Formula & Space group & Functional & Calculated electronic band gap [eV] \\
\hline
HgV2O6 & C2/m & QSGW & 4.45 \\